Crystal, Space group, Functional, Distance between the Fermi level and the nearest Weyl or Dirac point by HSE06 [eV], Separation of the Weyl points nearest the Fermi level by HSE06 [Å⁻¹], Least gap on a sphere around the nearest Weyl or Dirac point by HSE06 [eV], Log10 of the conduction electrons per cm³ at 300 K by HSE06
rhombohedral ordered Sn₀.₅Ge₀.₅, R3̄m, HSE06 with spin-orbit coupling, 0.04, 0.00, 0.082, 17.5